First-principles data

Crystal; Symmetry; Method; Result
In5GaI6; C2/m; r²SCAN+rVV10; "avg. Bader vol. (In) 31.9 Å³; avg. Bader vol. (Ga) 25.2 Å³; avg. Bader vol. (I) 48.4 Å³"
K₃PmHo₂S₆; C2/m, no. 12; r²SCAN+rVV10; "hole effective mass along [100] 0.64 mₑ; hole effective mass along [010] 0.64 mₑ; hole effective mass perpendicular to the ab plane 3.6 mₑ"
CaY2; Cmcm; r²SCAN; magnetization M 0.51 μB/atom
V₁₂Cr; R3̄m, no. 166; r²SCAN + spin-orbit coupling; "m_orb(Cr) for M ∥ c -0.005 Bohr magnetons; orbital moment of Cr for a-axis magnetisation -0.003 Bohr magnetons"
NdCr4Al8; I4/mmm; r²SCAN; electronic density of states at the Fermi level N(EF) 0.27 per eV per atom
ZnGa₂Te₂S₂; P1, no. 1; r²SCAN+rVV10; ΔEf -0.63 eV per atom
ordered Ba₀.₅Sr₀.₅Sn₂; F4̄3m, no. 216; r²SCAN; "interband imaginary permittivity ε″ at 3 eV 10; interband imaginary permittivity ε″ at 5 eV 5.1"
LaPdCu; P6̄m2, no. 187; r²SCAN; "unsigned quadrupole coupling constant (QCC) of Cu 32.9 MHz; highest-frequency Cu NQR line 16.4 MHz"
Zr₄AuGa; P4/mcc, no. 124; r²SCAN; "avg. Bader vol. (Zr) 19.4 Å³; avg. Bader vol. (Au) 24.9 Å³; avg. Bader vol. (Ga) 22.4 Å³"
Sc₂AsTe; R3̄m, no. 166; r²SCAN; "reflectance (λ = 450 nm) 32 %; reflectance (λ = 550 nm) 32 %; reflectance (λ = 633 nm) 32 %; reflectance (λ = 650 nm) 32 %"
C₁₂H₁₈CuN₄O₄; P2₁, no. 4; r²SCAN+rVV10; magnetization M 0.00 μB/atom
KTe₂I₈; C2/m, no. 12; r²SCAN+rVV10; "shortest Te–I distance 2.80 Å; shortest K–I distance 3.86 Å"
Ir₃Zn₅; I4/mmm, no. 139; r²SCAN; "free-carrier plasma frequency 5.69 eV; rms Fermi velocity ⟨v_F²⟩^(1/2) 8.22 ×10⁵ m/s; ρ0 × λ 12.9 ×10⁻¹⁶ Ω m²; minimum plasma energy ħω_p 5.15 eV; Drude plasma energy (maximum over directions) 5.95 eV; resistivity × MFP along the best axis 11.5 ×10⁻¹⁶ Ω m²"
CsPbYO₃; P2₁/m, no. 11; r²SCAN+rVV10; "hole effective mass perpendicular to the ab plane 0.91 mₑ; hole effective mass along [010] 3.8 mₑ; hole effective mass along [100] 4.9 mₑ"
Th(TeO₃)₂ (thorium tellurite); P2₁/c, no. 14; r²SCAN shifted to the HSE06 gap; "long-wavelength limit of the optical refractive index n∞ 2.01; electronic part of the relative permittivity (εel) 4.04; refractive index at 589 nm 2.06; Δn(λ → ∞) 0.078; Δn(589 nm) 0.087; νd 31"
Y₂NiPt; Pmn2₁, no. 31; r²SCAN; "free-carrier plasma frequency 3.61 eV; rms Fermi velocity ⟨v_F²⟩^(1/2) 3.96 ×10⁵ m/s; ρ0 × λ 15.8 ×10⁻¹⁶ Ω m²; minimum plasma energy ħω_p 2.88 eV; Drude plasma energy (maximum over directions) 4.07 eV; resistivity × MFP along the best axis 13.1 ×10⁻¹⁶ Ω m²"
Na₄GaCr₃O₈; R3̄m, no. 166; r²SCAN+U; "distance to the convex hull 6 meV per atom; calculated density 4.54 g cm⁻³"
Sc₅Mg₂Ir₂Pd; P4/mbm, no. 127; r²SCAN; "interband imaginary permittivity ε″ at 3 eV 11; interband imaginary permittivity ε″ at 5 eV 8.6"
Zr₂TaAl; Pmmm, no. 47; r²SCAN; average volume per atom 20.0 A^3/atom
La₃Co₄P₄; Immm, no. 71; r²SCAN; "shortest Co–P distance 2.23 Å; shortest La–P distance 2.99 Å; shortest La–Co distance 3.03 Å"
Na₃Pu₂HfSe₆; C2/m, no. 12; r²SCAN+rVV10; "Pu 6d partial density of states at the Fermi level per eV per Pu atom 0.26; Pu 5f partial density of states at the Fermi level per eV per Pu atom 2.30; Hf 5d partial density of states at the Fermi level per eV per Hf atom 0.74; Se 4p partial density of states at the Fermi level per eV per Se atom 0.040"
Nb2V3Ni; P63/mmc; r²SCAN; "real part of the dielectric function at 633 nm 1.1; dielectric loss factor ε″ at 633 nm wavelength 31"
Ca2PtGe2Si; Fmmm; r²SCAN; "n(Pt 5d) per atom summed over filled states 9.2; DOS-weighted average of E − EF over occupied Pt 5d states -3.44 eV; n(Ge 4s) per atom summed over filled states 1.5; DOS-weighted average of E − EF over occupied Ge 4s states -8.86 eV; n(Ge 4p) per atom summed over filled states 3.3; DOS-weighted average of E − EF over occupied Ge 4p states -2.97 eV"
C₂H₁₀Cl₂N₂Pt; P4/mnc, no. 128; r²SCAN+rVV10; "n(C 2p) per atom summed over filled states 3.1; band center ε_2p − E_VBM of occupied C states -7.16 eV; n(Cl 3p) per atom summed over filled states 5.5; band center ε_3p − E_VBM of occupied Cl states -4.31 eV"